Calculated properties

## K2BaSi4 [Ima2], neutral Ba vacancy (16-fold site), 28-atom cell, from the pure elements
PET-OMat-S (machine-learned potential) results
formation energy: 2.10 eV

## Be2Ir4GaAl [R-3m], neutral Be-on-Ga antisite, 32-atom cell, from the pure elements
PET-MAD-S 1.6 (machine-learned potential) results
formation energy: 0.06 eV

## TiHf2Se6 [C2/m], neutral antisite titanium on the hafnium sublattice (TiHf), 27-atom cell, μi = μi(pure element)
rev-vdW-DF2 results
formation energy: 0.65 eV

## rock-salt ZrN [Fm-3m], neutral N interstitial, 32-atom cell, N-rich
PET-MAD-S 1.6 (machine-learned potential) results
formation energy: 3.00 eV

## Sn3GeO8 [Pmmm], neutral vacant oxygen site (VO) (site 1 of 4), 24-atom cell, μi = μi(pure element)
MACE-MPA-0 (machine-learned potential) results
formation energy: 4.35 eV

## AlSc4N5 [R-3m], neutral antisite aluminum on the scandium sublattice (AlSc) (site 1 of 2), 40-atom cell, μi = μi(pure element)
GGA-PBEsol results
remark: doubtful: it includes the strain energy of another functional's geometry
formation energy: 2.42 eV

## Zn4MgO5 [R3m], neutral vacant oxygen site (VO) (site 2 of 5), 30-atom cell, μi = μi(pure element)
GGA-PBE results
formation energy: 3.74 eV

## Zn3MgF8 [Immm], neutral vacant fluorine site (VF) (site 2 of 3), 36-atom cell, μi = μi(pure element)
SevenNet-0 (machine-learned potential) results
formation energy: 4.20 eV

## 2H-TaSe2, neutral vacant tantalum site (VTa), 24-site supercell, μ_Ta at the Ta-rich limit
r²SCAN results
remark: doubtful: it includes the strain energy of another functional's geometry
formation energy: 4.13 eV

## ScAl3C3 [P63/mmc], neutral C vacancy (3-fold site), 56-atom cell, from the pure elements
MACE-MPA-0 (machine-learned potential) results
formation energy: 0.95 eV

## Cd2SeTe [R3m], neutral vacant tellurium site (VTe) (site 2 of 2), 32-atom cell, μi = μi(pure element)
GGA-PBEsol results
remark: doubtful: it includes the strain energy of another functional's geometry
formation energy: 2.65 eV

## Ge, neutral native germanium interstitial (Ge_i), 32-atom cell, μi = μi(pure element)
RPBE results
remark: doubtful: it includes the strain energy of another functional's geometry
formation energy: 3.66 eV

## scheelite-type CaSeO4, neutral vacant selenium site (VSe), 24-atom cell, μi = μi(pure element)
r²SCAN results
formation energy: 6.58 eV

## Na3OCl [Pm-3m], neutral vacant chlorine site (VCl), 40-atom cell, μi = μi(pure element)
MACE-MPA-0 (machine-learned potential) results
formation energy: 4.28 eV

## Pd3PtGe4 [Pm], neutral antisite germanium on the platinum sublattice (GePt), 32-atom cell, μi = μi(pure element)
r²SCAN results
remark: doubtful: it includes the strain energy of another functional's geometry
formation energy: 2.63 eV

## Ge5Si [P3m1], neutral vacant silicon site (VSi), 24-site supercell, μ_Ge at the Ge-rich limit
GGA-PBEsol results
remark: doubtful
formation energy: 2.10 eV

## perovskite-type Rh3ScB, neutral antisite scandium on the rhodium sublattice (ScRh), 40-atom cell, μi = μi(pure element)
rSCAN results
remark: doubtful: it includes the strain energy of another functional's geometry
formation energy: 0.22 eV

## NbSnS2 [P63/mmc], neutral Nb vacancy, 32-atom cell, from the pure elements
GGA-PBE results
formation energy: 5.06 eV

## TaNb2C3 [P2/m], neutral C vacancy (site 3 of 4), 24-atom cell, from the pure elements
MACE-MPA-0 (machine-learned potential) results
formation energy: 0.26 eV

## Cu2ZnSnS4 [I-42m], neutral S interstitial, 32-atom cell, from the pure elements
BLYP+D3 results
remark: doubtful: it includes the strain energy of another functional's geometry
formation energy: 2.78 eV

## Al2Ga3As4Sb [R3m], neutral vacant aluminum site (VAl) (next to 4 As), 30-atom cell, μi = μi(pure element)
GGA-PBEsol results
formation energy: 3.54 eV

## AlB5N3P3 [Cm], neutral N vacancy (site 2 of 3), 36-atom cell, from the pure elements
PBE+D3(BJ) results
formation energy: 3.36 eV

## CuPt-ordered GaInP2, neutral vacant phosphorus site (VP) (next to 3 Ga and 1 In), 28-atom cell, μi = μi(pure element)
r²SCAN results
formation energy: 3.56 eV

## Zn3Hg2MgS6 [Cm], neutral native zinc interstitial (Zn_i), 24-atom cell, μi = μi(pure element)
PBE+D3(BJ) results
remark: doubtful: it includes the strain energy of another functional's geometry
formation energy: 1.04 eV